DFT results

With DFT (PBEsol), we obtain for SrMg3PbN4 (Cm) (-1.5% uniaxial strain along [001]) (remark: doubtful) a hole effective mass (harmonic mean over directions) of 1.648 m_0.